Simulation summary

Q: What does r2SCAN give for NaLi₅O₆ (space group R32) (remark: doubtful: the cell and its end members may not have kept one structure)?
A: The E_mix (ref. LiO and NaO, both P-6m2) is 57.87 meV atom⁻¹.